At the HSE06 level, Al on B's site next to Be on B's site in h-BN in P63/mmc (at the measured lattice, charge 0, spin 1/2, about C1 symmetry, nucleus: B with 3 N at 1.41 to 1.44 Å, 1.41 Å from the atom with the most spin) (remark: in a test radical the isotropic part was over 25% off the all-electron value) shows an A(¹¹B) principal value (smallest in magnitude) of -17.1 MHz, a ¹¹B principal hyperfine component A2 (intermediate in magnitude) of -26.4 MHz, a largest-magnitude principal value of the ¹¹B hyperfine tensor of -29.0 MHz and a core-polarization contribution to the ¹¹B isotropic hyperfine coupling constant of 2.20 MHz.

According to PBEsol on rescaled r2SCAN geometries, an excess fluorine atom in a-Ti₄₇N₃₃O₂₀ (mean over cells, without zero-point energy) (remark: not checked against measurements; a site's energy may be too low, if the glass itself settled; a most stable site has a host atom moved to another place, and a lower one may have been missed; the glass itself settled at a site, which makes this unsure; the glass itself settled at a saddle, which makes this unsure; a cell of the glass isn't fully settled; the settled glass's own saddles weren't calculated, which makes the barrier unsure; for H in metallic glasses such barriers are mostly above the measured ones; a learned potential made the glass) has an activation energy of the diffusion coefficient of 2.76 eV.

According to r2SCAN+rVV10, the reaction O-H* + B(OMe)3 → O-B(OMe)2* + MeOH (first ligand exchange) on α-cristobalite SiO₂(101) surface with 4.9 single silanol groups/nm² (1.63 nm² cell) (remark: charges from the smooth valence density) has an atoms-in-molecules (Bader) charge on the reacting boron in the activated complex of 2.40 e.

According to optB88-vdW//rev-vdW-DF2, adsorbed Si₃H₈ splitting into adsorbed SiH₃SiH₂ and adsorbed SiH₃ on the Si-terminated (101̄2) facet of NbSi₂, precovered with 7.8 CH₃ nm⁻² (1.53 nm² cell) (remark: the same calculation in rev-vdW-DF2 missed its lab check on clean surfaces' barriers; the saddle has no imaginary mode on a rigid slab; the surface itself rearranges; the layer rearranges into a higher form than its reference, and a lower one may exist; may include a further rebuilding of the surface; it binds differently on the clean surface; the clean surface's value is doubtful; further bonds break past the saddle) has a change in apparent activation energy relative to the clean surface, both measured from the gas phase of 1.95 eV.

According to r2SCAN, Zr diffusion along the Ru(0001)/Ti-terminated TiN(111) coincidence interface (matched at 16:13 surface cells, rotated by 13.9°, TiN strained by 0.3% and 0.3%) (remark: this method missed its lab check; an idealized interface) has a segregation energy relative to the most stable site in bulk Ru (negative = favourable) of -0.33 eV.

According to optB88-vdW//rev-vdW-DF2, the reaction Ti(N(CH3)2)2Cl2* → Ti(CH3NCH2)(N(CH3)2)Cl2* + H* on Al-terminated γ-TiAl(110) precovered with 6.6 H per nm² (1.37 nm² cell) (remark: the same calculation in rev-vdW-DF2 missed its lab check on clean surfaces' barriers; the layer has a lower arrangement that the search missed; counts from the reactant's rearranged layer; the top may be too high, as its layer is in a higher form than the reactant's) has an Ea,app (from the gas-phase reactant) of -1.01 eV and a change in apparent activation energy relative to the clean surface, both measured from the gas phase of -0.03 eV.

At the rev-vdW-DF2 level, an ordered monolayer of the phosphonic acid C12H11O3P (R-PO(OH)2 → RPO3H* + ½ H2, R = biphenyl-4-yl) on bare Rh(111) (3.22 molecules per nm², 1 per cell) (remark: this kind of calculation missed its lab check) shows a coating thickness t (highest atom of the surface before coating to highest atom of the monolayer, H ignored) of 9.8 Å.

According to HSE06, the S_Ge–Al_Ge complex in germanium (at the measured lattice, charge 0, spin 1/2, about C3v symmetry, nucleus: Ge with 4 Ge at 2.45 to 2.46 Å, 2.45 Å from the atom with the most spin, mean of 6 alike) (remark: the cell is far too small for this state; sensitive to the k-mesh) has an atomic spin population (Voronoi partitioning) of 0.015 electrons, a spin-up minus spin-down s occupation in the atom's PAW sphere of 0.001 electrons, an integrated p spin density inside the atomic PAW sphere of 0.001 electrons and a d contribution to the site's PAW-sphere spin magnetisation of 0.002 electrons.